Relaxed structures from a DFT study of interstitial O at the Sb core of the 30° Shockley partial in GaSb (F-43m)

They can include metastable forms and reference structures, such as a clean host or a free molecule. Learned potentials proposed many of the starting structures, and made any amorphous part.

The host after the guest has left (288 Ga and 288 Sb atoms), relaxed in r2SCAN:
576
Lattice="23.1983 -21.2788 1.0439 21.9976 21.2788 -0.9209 0 0 17.3492" pbc="T T T"
Sb 13.515 10.18 -0.394
Ga 16.04 11.05 -0.252
Ga 31.077 11.068 -0.312
Sb 18.597 6.633 -0.205
Sb 26.123 6.622 -0.166
Ga 21.106 7.504 -0.169
Ga 28.62 7.504 -0.221
Sb 21.081 10.161 -0.182
Sb 28.591 10.156 -0.228
Ga 23.586 11.039 -0.177
Sb 16.072 13.717 -0.22
Ga 26.091 14.58 -0.169
Ga 18.655 3.976 -0.133
Ga 26.191 3.968 -0.106
Sb 23.592 13.694 -0.138
Ga 18.595 14.592 -0.148
Sb 26.123 17.227 -0.092
Sb 18.669 17.253 -0.053
Ga 16.45 0.446 0.046
Ga 21.193 18.15 -0.029
Sb 14.008 -0.473 0.065
Sb 21.32 -0.452 0.081
Ga 23.812 0.427 0.058
Sb 18.991 -3.985 0.236
Ga 14.029 -3.13 0.304
Ga 29.064 -3.096 0.267
Sb 34.228 -3.874 0.434
Ga 11.607 -6.803 0.504
Ga 34.212 -6.56 0.533
Sb 11.615 -4.19 0.512
Sb 9.079 -7.581 0.641
Ga 6.584 -3.08 0.705
Ga 36.776 -3.038 0.93
Ga 4.378 0.389 1.041
Sb 6.838 -0.495 1.136
Sb 44.611 -0.462 1.193
Ga 42.134 0.442 1.259
Sb 4.598 3.06 1.32
Sb 36.941 -0.395 1.421
Ga 7.159 3.895 1.425
Sb 7.206 6.592 1.516
Ga 37.322 4.054 1.63
Sb 37.359 6.692 1.669
Ga 9.708 7.551 1.651
Ga 12.259 11.106 1.746
Sb 12.329 3.032 1.84
Sb 34.836 3.214 1.832
Ga 32.361 7.567 1.804
Sb 32.341 10.205 1.83
Ga 14.825 3.968 1.928
Sb 14.806 6.637 1.853
Sb 29.885 6.634 1.938
Ga 17.321 7.511 1.948
Sb 17.311 10.176 1.93
Ga 27.338 11.038 1.949
Sb 10.315 -0.628 1.96
Ga 29.944 3.978 2.007
Sb 22.363 6.621 2.012
Ga 24.865 7.5 2.004
Sb 24.839 10.156 1.99
Ga 19.824 11.05 1.983
Sb 19.846 13.712 2.025
Sb 27.338 13.689 1.98
Ga 22.356 14.596 2.041
Sb 32.52 -0.435 2.132
Sb 19.923 3.087 2.063
Sb 27.456 3.088 2.066
Ga 22.426 3.963 2.076
Sb 22.423 17.255 2.135
Ga 24.933 18.156 2.108
Sb 25.121 -0.456 2.215
Ga 12.733 0.376 2.188
Ga 20.051 0.433 2.248
Ga 27.614 0.433 2.17
Sb 17.552 -0.444 2.308
Sb 20.277 -18.17 2.393
Ga 22.785 -17.275 2.358
Sb 22.848 -14.617 2.444
Ga 22.831 -6.645 2.448
Sb 22.765 -3.989 2.376
Ga 17.731 -3.098 2.403
Ga 25.268 -3.11 2.379
Ga 17.855 -13.711 2.506
Ga 25.362 -13.735 2.454
Sb 17.857 -11.061 2.533
Sb 25.38 -11.074 2.485
Ga 20.357 -10.18 2.485
Ga 27.896 -10.193 2.531
Sb 20.329 -7.525 2.466
Sb 27.882 -7.531 2.501
Ga 15.302 -6.636 2.548
Sb 15.243 -3.977 2.506
Sb 30.352 -3.977 2.479
Ga 32.863 -3.053 2.532
Ga 30.395 -6.637 2.577
Ga 10.314 -3.209 2.604
Sb 32.935 -11.06 2.664
Ga 12.848 -10.207 2.668
Sb 12.825 -7.564 2.7
Sb 35.48 -7.493 2.737
Ga 34.812 0.702 2.669
Ga 7.831 -6.696 2.827
Sb 7.822 -4.062 2.834
Ga 38.013 -6.652 2.98
Sb 38.072 -3.989 3.074
Ga 40.621 -3.128 3.165
Sb 3.095 -0.455 3.2
Ga 0.618 0.449 3.289
Sb 40.899 -0.473 3.412
Ga 38.429 0.393 3.52
Sb 8.535 3.164 3.646
Sb 38.548 3.084 3.743
Sb 11.02 6.748 3.843
Ga 11.019 4.121 3.88
Ga 36.114 7.562 3.855
Sb 13.539 10.223 3.947
Ga 33.629 4.168 3.991
Sb 33.592 6.775 3.984
Ga 13.55 7.556 3.997
Ga 31.092 11.063 4.024
Ga 9.279 0.64 4.12
Sb 16.125 3.095 4.14
Sb 18.585 6.627 4.137
Ga 28.63 7.516 4.112
Sb 28.596 10.168 4.107
Ga 16.055 11.083 4.087
Sb 16.072 13.745 4.122
Sb 31.208 3.091 4.16
Ga 18.641 3.967 4.21
Ga 26.193 3.966 4.23
Sb 26.134 6.623 4.169
Ga 21.096 7.505 4.172
Sb 21.084 10.166 4.155
Ga 23.592 11.053 4.161
Sb 23.615 13.715 4.197
Ga 18.594 14.605 4.196
Ga 26.122 14.612 4.164
Sb 26.202 17.276 4.243
Ga 31.275 0.409 4.311
Sb 23.7 3.083 4.255
Sb 18.654 17.263 4.297
Ga 21.175 18.154 4.311
Sb 21.367 -0.454 4.398
Sb 28.803 -0.454 4.393
Ga 23.857 0.429 4.373
Sb 24.026 -18.165 4.521
Ga 26.558 -17.279 4.525
Ga 21.495 -3.108 4.533
Ga 16.219 0.454 4.462
Ga 19.032 -17.276 4.577
Sb 26.617 -14.617 4.623
Ga 21.596 -13.73 4.619
Ga 24.116 -10.19 4.648
Sb 24.093 -7.531 4.627
Ga 19.07 -6.644 4.633
Sb 19.003 -3.991 4.566
Sb 26.542 -3.996 4.571
Ga 29.048 -3.1 4.611
Sb 13.684 -0.42 4.551
Sb 19.094 -14.617 4.657
Ga 29.143 -13.738 4.697
Sb 21.608 -11.07 4.651
Sb 29.168 -11.068 4.712
Ga 16.605 -10.177 4.708
Sb 16.576 -7.528 4.696
Ga 26.603 -6.654 4.654
Ga 13.966 -3.072 4.67
Sb 14.118 -11.082 4.802
Ga 31.689 -10.172 4.827
Sb 31.7 -7.494 4.771
Sb 34.249 -3.876 4.769
Ga 11.539 -6.62 4.853
Ga 34.222 -6.562 4.869
Sb 11.486 -3.951 4.862
Sb 9.07 -7.569 4.979
Ga 6.726 -3.098 5.075
Ga 36.82 -3.08 5.247
Sb 7.007 -0.428 5.195
Ga 34.899 0.697 5.182
Ga 4.487 0.474 5.306
Sb 44.538 -0.457 5.557
Ga 42.054 0.445 5.645
Sb 4.644 3.131 5.64
Sb 37.186 -0.463 5.702
Ga 11.413 0.623 5.659
Ga 7.19 4.026 5.762
Sb 7.206 6.679 5.843
Ga 37.349 4.059 5.923
Sb 37.369 6.696 6
Ga 9.74 7.529 6.024
Sb 12.229 3.134 6.064
Sb 34.878 3.196 6.081
Ga 12.261 11.112 6.091
Sb 14.777 6.596 6.199
Ga 32.354 7.573 6.187
Sb 32.339 10.209 6.186
Ga 14.81 3.907 6.284
Ga 29.935 3.982 6.307
Sb 22.365 6.62 6.345
Sb 29.878 6.637 6.276
Ga 17.296 7.491 6.29
Ga 24.867 7.5 6.335
Sb 17.302 10.161 6.264
Sb 24.838 10.156 6.325
Ga 19.819 11.04 6.321
Ga 27.337 11.037 6.287
Sb 27.33 13.689 6.325
Sb 32.744 -0.379 6.413
Sb 19.925 3.083 6.396
Sb 27.45 3.086 6.406
Ga 22.426 3.962 6.411
Sb 19.849 13.704 6.357
Ga 22.36 14.595 6.372
Ga 24.942 18.164 6.42
Ga 20.079 0.429 6.538
Sb 22.43 17.257 6.457
Sb 17.594 -0.453 6.582
Sb 25.085 -0.46 6.576
Ga 27.565 0.431 6.55
Sb 20.263 -18.167 6.734
Ga 22.775 -17.271 6.695
Sb 22.759 -3.992 6.716
Ga 17.72 -3.107 6.714
Ga 25.261 -3.113 6.719
Sb 22.843 -14.613 6.782
Ga 17.862 -13.707 6.836
Ga 25.358 -13.728 6.79
Sb 25.381 -11.066 6.82
Ga 20.358 -10.178 6.823
Sb 20.325 -7.524 6.807
Sb 27.892 -7.519 6.836
Ga 22.827 -6.647 6.788
Sb 15.239 -4.001 6.821
Sb 30.376 -3.953 6.81
Sb 17.859 -11.057 6.868
Ga 27.899 -10.184 6.869
Ga 15.313 -6.648 6.863
Ga 30.409 -6.619 6.912
Ga 32.893 -3.015 6.854
Sb 32.948 -11.073 7.028
Ga 12.847 -10.212 6.967
Sb 12.83 -7.572 6.961
Sb 35.476 -7.488 7.083
Ga 7.822 -6.703 7.171
Ga 10.317 -3.208 7.168
Ga 38.006 -6.646 7.333
Sb 7.831 -4.062 7.255
Sb 38.052 -3.982 7.442
Ga 40.595 -3.114 7.516
Sb 3.163 -0.443 7.464
Ga 7.893 0.387 7.579
Ga 0.675 0.451 7.566
Sb 10.305 -0.623 7.801
Sb 40.777 -0.451 7.803
Sb 8.38 3.033 7.934
Ga 38.287 0.482 7.954
Sb 38.518 3.142 8.093
Ga 10.957 3.865 8.249
Sb 10.98 6.566 8.227
Ga 36.113 7.564 8.188
Ga 33.644 4.005 8.303
Sb 33.628 6.661 8.308
Ga 13.498 7.493 8.337
Sb 13.514 10.177 8.282
Sb 28.589 10.153 8.445
Ga 16.038 11.048 8.421
Ga 31.073 11.067 8.36
Sb 16.129 3.023 8.483
Sb 31.175 3.118 8.486
Ga 18.622 3.951 8.538
Sb 18.584 6.615 8.47
Sb 26.121 6.62 8.507
Ga 21.094 7.495 8.506
Ga 28.618 7.501 8.452
Sb 21.077 10.156 8.493
Ga 23.584 11.039 8.498
Sb 16.071 13.716 8.454
Sb 23.591 13.698 8.538
Ga 18.594 14.593 8.525
Ga 26.092 14.586 8.505
Sb 13.825 -0.507 8.572
Ga 31.402 0.475 8.556
Sb 23.695 3.079 8.592
Ga 26.189 3.966 8.567
Sb 26.121 17.242 8.588
Sb 18.667 17.254 8.618
Ga 21.191 18.152 8.64
Sb 21.321 -0.456 8.741
Sb 28.907 -0.446 8.689
Ga 16.289 0.349 8.747
Ga 23.811 0.424 8.724
Sb 24.034 -18.162 8.846
Ga 19.028 -17.271 8.92
Ga 26.559 -17.268 8.854
Sb 18.985 -3.988 8.897
Sb 26.552 -3.988 8.905
Ga 21.48 -3.11 8.869
Ga 29.063 -3.096 8.942
Sb 19.089 -14.613 8.996
Sb 26.619 -14.607 8.957
Ga 21.593 -13.728 8.958
Ga 29.14 -13.717 9.043
Sb 21.611 -11.069 8.987
Ga 16.596 -10.186 9.045
Ga 24.118 -10.187 8.986
Sb 16.562 -7.535 9.031
Sb 24.099 -7.528 8.962
Ga 19.057 -6.643 8.972
Ga 26.61 -6.647 8.989
Ga 14.056 -3.079 9.031
Sb 14.097 -11.066 9.135
Sb 29.163 -11.053 9.058
Sb 31.694 -7.489 9.114
Sb 34.23 -3.871 9.111
Ga 31.686 -10.164 9.169
Ga 11.604 -6.809 9.18
Ga 34.214 -6.557 9.212
Sb 11.651 -4.204 9.189
Sb 9.077 -7.582 9.312
Ga 6.611 -3.135 9.449
Ga 36.777 -3.036 9.605
Sb 6.637 -0.47 9.704
Ga 4.211 0.475 9.745
Sb 44.614 -0.459 9.854
Ga 42.136 0.444 9.927
Sb 4.576 3.116 9.996
Sb 36.945 -0.393 10.094
Ga 7.137 3.976 10.08
Sb 7.186 6.643 10.176
Ga 37.323 4.054 10.303
Sb 37.36 6.693 10.342
Ga 9.722 7.498 10.358
Ga 12.256 11.095 10.425
Sb 12.352 2.996 10.471
Sb 34.837 3.215 10.506
Sb 14.801 6.623 10.528
Ga 32.361 7.559 10.475
Sb 32.341 10.196 10.498
Ga 14.84 3.958 10.596
Sb 29.884 6.631 10.61
Ga 17.315 7.505 10.623
Sb 17.305 10.168 10.604
Ga 27.336 11.032 10.622
Sb 19.918 3.079 10.729
Sb 27.455 3.086 10.739
Ga 22.421 3.959 10.746
Ga 29.943 3.976 10.681
Sb 22.361 6.616 10.684
Ga 24.863 7.497 10.676
Sb 24.836 10.152 10.664
Ga 19.818 11.045 10.658
Sb 19.838 13.707 10.699
Sb 27.331 13.683 10.655
Ga 22.348 14.59 10.716
Sb 10.387 -0.665 10.752
Sb 32.521 -0.434 10.807
Ga 12.815 0.365 10.829
Ga 27.615 0.432 10.842
Sb 22.404 17.249 10.808
Ga 24.91 18.147 10.783
Sb 17.575 -0.465 10.943
Sb 25.122 -0.458 10.883
Ga 20.06 0.425 10.906
Ga 22.782 -17.272 11.028
Sb 22.764 -3.991 11.046
Sb 20.275 -18.168 11.065
Sb 22.845 -14.614 11.118
Ga 25.358 -13.73 11.129
Sb 20.329 -7.527 11.137
Ga 22.831 -6.647 11.122
Ga 17.745 -3.113 11.079
Ga 25.267 -3.112 11.052
Ga 17.856 -13.712 11.179
Sb 17.857 -11.062 11.204
Sb 25.376 -11.069 11.161
Ga 20.357 -10.181 11.158
Ga 27.889 -10.182 11.214
Sb 27.878 -7.523 11.18
Ga 15.319 -6.676 11.221
Sb 15.275 -4.034 11.17
Sb 30.351 -3.974 11.156
Ga 32.863 -3.051 11.208
Ga 12.851 -10.225 11.339
Ga 30.394 -6.633 11.257
Ga 10.341 -3.264 11.286
Ga 34.814 0.703 11.343
Sb 32.942 -11.097 11.359
Sb 12.835 -7.587 11.365
Sb 35.478 -7.501 11.414
Ga 7.829 -6.721 11.501
Sb 7.846 -4.083 11.557
Ga 38.01 -6.657 11.655
Sb 38.069 -3.993 11.748
Ga 8.132 0.431 11.738
Ga 40.618 -3.129 11.838
Sb 3.032 -0.464 11.906
Ga 0.568 0.45 11.976
Sb 40.902 -0.474 12.083
Ga 38.432 0.393 12.193
Sb 8.433 3.057 12.239
Sb 38.547 3.085 12.417
Ga 36.115 7.557 12.531
Ga 11.009 3.864 12.568
Sb 10.994 6.563 12.553
Sb 13.513 10.175 12.621
Ga 33.629 4.167 12.666
Sb 33.591 6.774 12.658
Ga 13.509 7.492 12.671
Ga 31.096 11.045 12.693
Sb 16.134 3.076 12.816
Sb 31.207 3.091 12.835
Sb 18.587 6.621 12.809
Sb 26.133 6.62 12.841
Ga 21.096 7.5 12.845
Ga 28.629 7.512 12.785
Sb 21.08 10.159 12.829
Sb 28.596 10.163 12.78
Ga 23.586 11.042 12.836
Ga 16.034 11.054 12.76
Sb 16.058 13.723 12.796
Ga 26.107 14.587 12.841
Sb 23.699 3.081 12.926
Ga 18.644 3.96 12.88
Ga 26.192 3.964 12.902
Sb 23.602 13.702 12.872
Ga 18.581 14.591 12.871
Sb 26.161 17.244 12.919
Ga 23.865 0.428 13.044
Ga 31.274 0.41 12.986
Sb 18.641 17.252 12.972
Ga 21.159 18.147 12.989
Sb 21.38 -0.456 13.06
Sb 28.8 -0.451 13.067
Ga 16.291 0.426 13.096
Sb 24.007 -18.166 13.198
Ga 26.533 -17.271 13.215
Sb 19.018 -4 13.242
Sb 26.539 -3.995 13.248
Ga 21.506 -3.11 13.209
Sb 13.799 -0.489 13.166
Ga 19.032 -17.275 13.252
Sb 19.093 -14.616 13.333
Sb 26.605 -14.612 13.304
Ga 21.595 -13.73 13.296
Sb 21.605 -11.07 13.327
Ga 24.113 -10.19 13.327
Sb 24.09 -7.531 13.304
Ga 19.077 -6.652 13.31
Ga 26.6 -6.653 13.334
Ga 14.012 -3.135 13.321
Ga 29.045 -3.096 13.285
Ga 29.132 -13.735 13.38
Sb 29.163 -11.067 13.392
Ga 16.611 -10.191 13.388
Sb 16.586 -7.546 13.375
Sb 31.699 -7.5 13.446
Sb 34.249 -3.879 13.444
Sb 14.12 -11.089 13.477
Ga 31.687 -10.18 13.502
Ga 11.555 -6.661 13.521
Ga 34.22 -6.566 13.544
Sb 11.525 -3.998 13.53
Sb 9.078 -7.591 13.648
Ga 6.676 -3.157 13.77
Ga 36.82 -3.082 13.922
Sb 6.904 -0.495 13.921
Ga 34.901 0.697 13.857
Ga 4.414 0.432 14.021
Sb 44.517 -0.464 14.249
Ga 42.039 0.444 14.327
Sb 4.606 3.094 14.319
Sb 37.188 -0.464 14.376
Ga 7.154 3.958 14.412
Sb 7.199 6.628 14.503
Ga 37.349 4.058 14.6
Sb 37.369 6.695 14.678
Ga 9.731 7.487 14.689
Sb 12.312 3.024 14.842
Sb 34.877 3.195 14.757
Ga 12.253 11.096 14.761
Sb 14.79 6.612 14.872
Ga 32.354 7.571 14.862
Sb 17.303 10.163 14.938
Sb 32.34 10.206 14.862
Ga 14.835 3.941 14.951
Ga 29.934 3.982 14.982
Sb 22.369 6.62 15.018
Sb 29.877 6.638 14.951
Ga 17.309 7.499 14.961
Ga 24.87 7.498 15.008
Sb 24.837 10.152 15
Ga 19.819 11.04 14.994
Ga 27.337 11.029 14.961
Sb 19.844 13.701 15.032
Sb 27.328 13.677 14.999
Ga 22.354 14.589 15.048
Sb 32.744 -0.379 15.088
Sb 19.934 3.086 15.069
Sb 27.448 3.087 15.081
Ga 22.433 3.964 15.084
Sb 22.415 17.247 15.131
Ga 24.924 18.146 15.104
Sb 17.647 -0.457 15.231
Ga 20.121 0.434 15.209
Ga 27.562 0.432 15.227
Sb 25.081 -0.458 15.255
Sb 20.257 -18.169 15.412
Ga 22.768 -17.273 15.379
Sb 22.762 -3.991 15.396
Ga 17.75 -3.111 15.396
Ga 25.263 -3.111 15.397
Ga 12.544 0.403 15.354
Sb 22.84 -14.615 15.461
Ga 17.862 -13.709 15.516
Ga 25.355 -13.731 15.476
Sb 25.378 -11.069 15.5
Ga 20.357 -10.18 15.503
Sb 20.326 -7.526 15.487
Sb 27.891 -7.525 15.515
Ga 15.322 -6.668 15.542
Ga 22.828 -6.647 15.467
Sb 15.271 -4.017 15.484
Sb 30.373 -3.951 15.482
Ga 32.891 -3.015 15.527
Sb 17.859 -11.06 15.552
Ga 12.851 -10.222 15.646
Ga 27.897 -10.192 15.553
Sb 12.838 -7.583 15.641
Ga 30.405 -6.616 15.581
Sb 32.944 -11.105 15.693
Sb 35.472 -7.501 15.755
Ga 7.827 -6.735 15.836
Ga 10.308 -3.256 15.796
Sb 7.822 -4.107 15.923
Ga 38.002 -6.654 16.007
Sb 38.049 -3.988 16.117
Ga 40.592 -3.119 16.194
Sb 3.137 -0.469 16.179
Sb 10.269 -0.659 16.336
Ga 0.663 0.444 16.258
Ga 7.863 0.412 16.25
Sb 40.771 -0.455 16.486
Ga 38.282 0.481 16.632
Sb 8.404 3.033 16.589
Sb 38.517 3.14 16.77
Sb 10.982 6.571 16.899
Ga 36.112 7.566 16.866
Ga 10.983 3.872 16.953
Ga 33.644 4.006 16.979
Sb 33.627 6.663 16.986
Ga 13.501 7.499 17.01
Ga 31.401 0.476 17.231
Sb 16.154 3.086 17.161
Sb 31.174 3.119 17.161
Sb 23.696 3.082 17.269
Sb 28.905 -0.445 17.365
Sb 24.031 -18.17 17.527
Ga 21.486 -3.106 17.549
Ga 19.026 -17.273 17.6
Ga 26.562 -17.292 17.55
Sb 26.62 -14.628 17.637
Ga 21.592 -13.73 17.637
Sb 24.1 -7.528 17.639
Sb 26.553 -3.987 17.582
Sb 19.088 -14.615 17.675
Ga 29.152 -13.768 17.725
Sb 21.611 -11.071 17.666
Sb 29.168 -11.088 17.731
Ga 16.594 -10.181 17.728
Ga 24.118 -10.187 17.664
Sb 16.56 -7.527 17.722
Ga 19.057 -6.642 17.652
Ga 26.611 -6.647 17.665
Sb 14.096 -11.064 17.818
Ga 31.679 -10.163 17.822
Sb 31.69 -7.488 17.776
